DFT results

We ran HISS on a substitutional fluorine impurity (F_O) in an amorphous oxide of Ga and Zn in the atomic ratio 1:5 (remark: a learned potential made the glass; not checked against measurements) and found that its site-to-site standard deviation of the oxygen vacancy filling energy (from ½F2, charge 0 → +1, EF at the conduction band minimum) is 0.35 eV. We ran PBEsol on HSE06 geometries on F replacing O next to Ge replacing Zr in monoclinic zirconium dioxide (charge 0, spin 1/2, on the O site with 3 Zr at a mean 2.09 Å, about C1 symmetry, nucleus: O with 3 Zr at 2.11 to 2.19 Å, 2.43 Å from the atom with the most spin) (remark: this charge is never the stable one) and found that its ¹⁷O isotropic hyperfine coupling constant is -25.8 MHz, its anisotropic part b of the ¹⁷O hyperfine interaction (A∥ = a_iso + 2b) is -7.16 MHz, its ¹⁷O NQCC is -0.64 MHz and its spin density integrated over the atom's Voronoi cell is 0.057 electrons.